Calculations on an F atom (bonded to 3 In of the surface) of reacted MoF6 (split into F5MoO (with O from the slab, on In) and F (on In)) on fluorinated (111) face of bixbyite-structured In2O3 carrying 3.4 bridging fluorine atoms per square nanometer (areal coverage of 0.56 per square nanometer) with PBEsol ΔSCF on r²SCAN+rVV10 geometries (remark: not checked against measurements; other products may be lower) yield a core-level F 1s binding-energy shift (relative to F bonded to Mo in gaseous MoF6) of -2.96 eV. With HSE06 ΔSCF on r²SCAN+rVV10 geometries, we obtain for an F atom (in F3Si; bonded to Si, and to Hf of the surface) of reacted SiF4 (split into F3Si (on Hf and O) and F (on Hf)) on fluorinated monoclinic HfO2(001) surface with 7.6 bridging F atoms per nm² (areal coverage of 0.95 per square nanometer) (remark: not checked against measurements; one of several forms of this termination; the surface is metastable, as it has a lower form; other products may be lower) a core-level F 1s binding-energy shift (relative to F bonded to Si in gaseous SiF4) of -0.81 eV.